Simulation summary

| Formula | Theory | Adsorption energy of the last-adsorbed oxygen atoms [eV] | Average adsorption energy E_ads per oxygen adatom [eV] |
|---|---|---|---|
| adsorbed oxygen on the (0001) face of ruthenium held at a strain of +2% and exposed to 300 L of O2 at T = 600 K | the mean of r2SCAN and BEEF-vdW | -1.63 | -2.37 |
| oxygen on a monolayer of Rh on Ir(111), after 300 L of O2 at 600 K | r2SCAN (VASP) | -1.19 | -1.83 |
| O/Mo(110) (3 L O2 at 350 K) | the mean of r2SCAN and BEEF-vdW | -3.96 | -4.19 |
| oxygen on Rh(111), after 1000 L of O2 at 250 K | r2SCAN (VASP) | -1.55 | -1.85 |
| oxygen on the Ru(0001)-supported Pt monolayer following 1000 L O2 exposure at 450 K | BEEF-vdW (VASP) | -0.30 | -0.25 |